Q: What does PET-OMAD-S (machine-learned potential) give for a neutral Sr vacancy in Pt2MgSrSi2 (space group P-3m1) (54-atom supercell, elemental reference states)?
A: The formation energy is 3.54 eV.

Q: What does SevenNet-0 (machine-learned potential) give for neutral antisite Pt on the In sublattice (4-fold site) in In2PtSc (space group C2/m) (32-atom supercell, elemental reference states) (remark: doubtful: it relaxed to a cell whose proportions differ from the given one's by over 8%)?
A: The formation energy is -0.44 eV.

Task: estimate the PBEsol result for a neutral Au-on-Al antisite in Mg2ScAu4Al (space group R-3m) (32-atom cell, from the pure elements).
Answer: formation energy 0.47 eV

Q: What does PBEsol give for a neutral Zr vacancy (site 2 of 3) in Al2CrZr3C2 (space group P3m1) (32-atom supercell, elemental reference states)?
A: The formation energy is 4.66 eV.

Q: What does mBEEF give for a neutral Te vacancy in SnPb3Se3Te (space group Amm2) (32-atom supercell, elemental reference states) (remark: doubtful: it includes the strain energy of another functional's geometry)?
A: The formation energy is 2.14 eV.

Q: What does HSE06 give for a neutral Ge vacancy in IrRuBaGe2 (space group I-4m2) (25-atom supercell, elemental reference states) (remark: doubtful: it includes the strain energy of another functional's geometry)?
A: The formation energy is 4.21 eV.

Task: estimate the vdW-DF2 result for neutral antisite Rh on the Ga sublattice (8-fold site) in Ga3Rh4Cr (space group R-3m) (32-atom supercell, elemental reference states) (remark: doubtful: it includes the strain energy of another functional's geometry).
Answer: formation energy 1.54 eV

Task: estimate the r2SCAN+SOC result for neutral antisite Pt on the Rh sublattice in PtRhScY (space group P4mm) (32-atom supercell, elemental reference states) (remark: doubtful: it includes the strain energy of another functional's geometry).
Answer: formation energy -0.56 eV

Q: What does vdW-DF-cx give for neutral antisite Zn on the La sublattice in Zn3RuLa2 (space group R-3m) (24-atom supercell, elemental reference states) (remark: doubtful: it includes the strain energy of another functional's geometry)?
A: The formation energy is 0.89 eV.

Q: What does r2SCAN give for a neutral P vacancy (site 1 of 3) in Nb7TaAs3P5 (space group C2) (32-atom supercell, elemental reference states)?
A: The formation energy is 4.63 eV.

Task: estimate the PBEsol result for a neutral In vacancy in Bi2In2Sr2As (space group C2/m) (28-atom supercell, elemental reference states).
Answer: formation energy 0.81 eV

Task: estimate the PET-OMat-S+D3(BJ) (machine-learned potential) result for a neutral H vacancy in Y2SSeH2 (space group P-3m1) (54-atom cell, from the pure elements).
Answer: formation energy 0.77 eV

Task: estimate the r2SCAN result for the neutral In self-interstitial in SnIn2Mg9 (space group P4/mmm) (24-atom supercell, elemental reference states) (remark: doubtful).
Answer: formation energy 2.52 eV

Q: What does r2SCAN+rVV10 give for neutral antisite Br on the S sublattice (3-fold site) in Bi2MnMgS4Br2 (space group C2/m) (30-atom supercell, elemental reference states) (remark: not the ground state; doubtful: it includes the strain energy of another functional's geometry)?
A: The formation energy is 0.71 eV.

Q: What does LDA give for a neutral Zr-on-Zn antisite in Zr4ZnGa (space group P4/mcc) (24-atom cell, from the pure elements) (remark: doubtful: it includes the strain energy of another functional's geometry)?
A: The formation energy is 0.61 eV.

Task: estimate the PBEsol result for a neutral Co vacancy in Al4PtCo2Ru (space group R-3m) (32-atom supercell, elemental reference states) (remark: doubtful).
Answer: formation energy 1.08 eV

Task: estimate the r2SCAN result for a neutral Y vacancy (site 3 of 3) in CaY3Ag4 (space group P4/mmm) (32-atom cell, from the pure elements).
Answer: formation energy 2.32 eV

Q: What does PBEsol give for a neutral interstitial O atom in Fe8Ta3Mg (space group Cm) (36-atom supercell, elemental reference states) (remark: doubtful: the cell isn't fully relaxed)?
A: The formation energy is -1.13 eV.

Q: What does r2SCAN give for a neutral Ru vacancy in Al6Co2Rh3Ru (space group P4/mmm) (48-atom supercell, elemental reference states) (remark: doubtful)?
A: The formation energy is 1.50 eV.

Task: estimate the r2SCAN result for a neutral Al vacancy (site 3 of 6) in ScInAl6N8 (space group P3m1) (48-atom cell, from the pure elements).
Answer: formation energy 9.17 eV

Task: estimate the vdW-DF2 result for a neutral Ge vacancy in Hf3Ge (space group P1) (32-atom cell, Ge-rich) (remark: doubtful: it includes the strain energy of another functional's geometry).
Answer: formation energy 2.57 eV

Q: What does PET-OMat-S (machine-learned potential) give for a neutral In vacancy (site 2 of 2) in In2Sc3Y3N8 (space group Pm) (32-atom supercell, elemental reference states)?
A: The formation energy is 4.55 eV.

Q: What does MACE-MPA-0 (machine-learned potential) give for a neutral In vacancy (next to 3 P and 1 Sb) in In4P2AsSb (space group P3m1) (32-atom cell, from the pure elements)?
A: The formation energy is 2.07 eV.

Q: What does PET-MAD-S 1.6 (machine-learned potential) give for a neutral Sc vacancy in Zn4RhSc (space group F-43m) (24-atom supercell, elemental reference states)?
A: The formation energy is 2.83 eV.

Task: estimate the HSE06 result for a neutral S vacancy in RbEuS2O8 (space group C2/c) (48-atom cell, from the pure elements) (remark: doubtful: it includes the strain energy of another functional's geometry).
Answer: formation energy 10.72 eV

Task: estimate the r2SCAN result for neutral antisite Si on the In sublattice in a sheet of InSiS3 (30-atom supercell, elemental reference states).
Answer: formation energy 1.48 eV

Task: estimate the PBEsol result for a neutral Bi vacancy in BiY4AsTe2 (space group P2/m) (32-atom supercell, elemental reference states).
Answer: formation energy 2.69 eV

Task: estimate the TM result for a neutral Te vacancy (site 1 of 3) in MgCa4Te5 (space group R-3m) (30-atom supercell, elemental reference states).
Answer: formation energy 4.10 eV

Q: What does PBEsol give for a neutral Al vacancy in AlMoTi2C2 (space group P63mc) (48-atom supercell, elemental reference states)?
A: The formation energy is 3.18 eV.

Task: estimate the r2SCAN result for neutral antisite Ge on the Pt sublattice in PtHfGe (space group Pnma) (24-atom supercell, elemental reference states).
Answer: formation energy 3.06 eV

Q: What does optPBE-vdW give for a neutral Ge-on-Ni antisite in Pd3Ni3Ge2Si (space group P31m) (27-atom cell, from the pure elements) (remark: doubtful: it includes the strain energy of another functional's geometry)?
A: The formation energy is 2.87 eV.

Q: What does PBEsol give for neutral antisite Pd on the Se sublattice (3-fold site) in Pd5Se8 (space group I-4m2) (Pd-rich limit, 26-atom supercell)?
A: The formation energy is 0.37 eV.